Calculated properties

MS-B86bl predicts that Nb2Si25C27 (space group R3m) (far pair) (remark: doubtful: the moment doesn't fit the electron count, so bands are partly filled on this k-mesh) has a net magnetic moment of the simulation cell (spin only) of 0.695 μB and a largest single-site spin moment (m_max) of 0.257 μB.
r2SCAN+rVV10 predicts that a neutral Sb vacancy (next to 4 In) in InAl2As2Sb (space group P3m1) (48-atom cell) (remark: doubtful) has a net magnetic moment of the simulation cell (spin only) of 0.334 μB and a largest single-site spin moment (m_max) of 0.029 μB.
PBEsol predicts that a Ru dopant on a Cu site (Ru_Cu) in CuPN₂ (space group I4̄2d, tetragonal) (1 in 8) has a net magnetic moment of the simulation cell (spin only) of 1.031 μB and a largest single-site spin moment (m_max) of 0.528 μB.
HSE06+D3(BJ) gives an I dopant on a Te site (I_Te) (site 1 of 3) in Pt₂TiSe₃Te₃ (space group P3m1, trigonal) (1 in 12) a net magnetic moment of the simulation cell (spin only) of 1.518 μB.
r2SCAN+rVV10 gives a neutral Hf self-interstitial (Hfᵢ) in HfMnF₆ (space group Fm3̄m, cubic) (32-atom cell) a net magnetic moment of the simulation cell (spin only) of 24 μB and a largest single-site spin moment (m_max) of 4.406 μB.
r2SCAN predicts that a Pd dopant on an Al site (Pd_Al) in tialite (TiAl₂O₅) (25% Pd) has a net magnetic moment of the simulation cell (spin only) of 1 μB and a largest single-site spin moment (m_max) of 0.569 μB.
r2SCAN+rVV10 predicts that an Ag dopant on a Lu site (Ag_Lu) in thortveitite-type Lu₂Si₂O₇ (1 in 6) has a net magnetic moment of the simulation cell (spin only) of 2 μB and a largest single-site spin moment (m_max) of 0.808 μB.
r2SCAN gives a Gd dopant on a Ca site (Gd_Ca) in ilmenite-type SnCaO₃ (25% Gd) (remark: doubtful) a net magnetic moment of the simulation cell (spin only) of 7.038 μB and a largest single-site spin moment (m_max) of 6.906 μB.
r2SCAN gives a Ti dopant on a Sc site (Ti_Sc) in Sc₂S₂Se (space group Immm, orthorhombic) (1 in 18) a net magnetic moment of the simulation cell (spin only) of 1 μB and a largest single-site spin moment (m_max) of 0.806 μB.
r2SCAN+rVV10 predicts that a neutral Mg vacancy (V_Mg) in a sheet of MnMg₂I₆ (36-atom cell) has a net magnetic moment of the simulation cell (spin only) of 18 μB and a largest single-site spin moment (m_max) of 4.616 μB.
r2SCAN+D3(BJ)-ATM gives H substituting for O in cubic Y2O3 (space group Ia-3) (1 in 24) a net magnetic moment of the simulation cell (spin only) of 1 μB and a largest single-site spin moment (m_max) of 0.057 μB.
BLYP predicts that Bi substituting for Se in SrLaAsSe (space group R3m) (1 in 7) (remark: doubtful) has a net magnetic moment of the simulation cell (spin only) of 0.329 μB and a largest single-site spin moment (m_max) of 0.099 μB.
r2SCAN gives a Si dopant on an Al site (Si_Al) (site 1 of 2) in NbTaAl₂O₈ (space group Cm, monoclinic) (1 in 8) (remark: doubtful) a net magnetic moment of the simulation cell (spin only) of 0.333 μB and a largest single-site spin moment (m_max) of 0.061 μB.
HISS gives a neutral Al vacancy in MnFeAl2 (space group Fm-3m) (32-atom cell) (remark: doubtful) a net magnetic moment of the simulation cell (spin only) of 47.69 μB.
r2SCAN+rVV10 predicts that a N dopant on an O site (N_O) (site 4 of 4) in RuBaO₄ (space group P2₁/c, monoclinic) (1 in 16) has a net magnetic moment of the simulation cell (spin only) of 7 μB and a largest single-site spin moment (m_max) of 0.914 μB.
r2SCAN gives a Re dopant on a Zn site (Re_Zn) in LiNbO3-type TiZnO₃ (space group R3c, rhombohedral) (1 in 8) a net magnetic moment of the simulation cell (spin only) of 1 μB.